Calculated properties

| Formula | Symmetry | Method | Result |
|---|---|---|---|
| In2Al5P7 | R3m | PET-MAD-S 1.6 (machine-learned potential) | elastic constant C44 35.71 GPa; Poisson's ratio (Hill average) 0.271; Vickers hardness (empirical estimate) 6.123 GPa; longitudinal speed of sound in a polycrystal 6.406 km/s; transverse speed of sound in a polycrystal 3.592 km/s; elastic Debye temperature 425.1 K |
| Y2AgAsTe2 | I-4m2 | PET-MAD-S 1.6 (machine-learned potential) | elastic constant C44 7.51 GPa; Poisson's ratio (Hill average) 0.426; longitudinal speed of sound in a polycrystal 3.272 km/s; transverse speed of sound in a polycrystal 1.172 km/s; elastic Debye temperature 120.4 K |
| AlIn4N5 | I-4m2 | DFT (PBEsol) | elastic constant C44 87.81 GPa; Poisson's ratio (Hill average) 0.317; Vickers hardness (empirical estimate) 9.227 GPa; longitudinal speed of sound in a polycrystal 5.954 km/s; transverse speed of sound in a polycrystal 3.081 km/s; elastic Debye temperature 422.5 K |
| CaBa4Te5 | R-3m | MACE-MPA-0 (machine-learned potential) | elastic constant C44 25.33 GPa; Poisson's ratio (Hill average) 0.246; longitudinal speed of sound in a polycrystal 3.417 km/s; transverse speed of sound in a polycrystal 1.982 km/s; elastic Debye temperature 188.5 K |
| Co3IrSi4 | R3 | DFT (PBEsol) | elastic constant C44 106.2 GPa; Poisson's ratio (Hill average) 0.312; longitudinal speed of sound in a polycrystal 6.653 km/s; transverse speed of sound in a polycrystal 3.480 km/s; elastic Debye temperature 516.3 K |
| Cs2Mg2SbBi | P4mm | PET-OMat-S (machine-learned potential) | elastic constant C44 8.91 GPa; Poisson's ratio (Hill average) 0.214; longitudinal speed of sound in a polycrystal 2.542 km/s; transverse speed of sound in a polycrystal 1.534 km/s; elastic Debye temperature 149.2 K |
| Ta2Nb4C3N3 | P3m1 | MACE-MPA-0 (machine-learned potential) | elastic constant C44 133.9 GPa; Poisson's ratio (Hill average) 0.302; longitudinal speed of sound in a polycrystal 7.137 km/s; transverse speed of sound in a polycrystal 3.803 km/s; elastic Debye temperature 567.2 K |
| Ga2CuRh3 | P-3m1 | PET-OMat-S (machine-learned potential) | elastic constant C44 69.37 GPa; Poisson's ratio (Hill average) 0.322; longitudinal speed of sound in a polycrystal 5.230 km/s; transverse speed of sound in a polycrystal 2.683 km/s; elastic Debye temperature 374.4 K |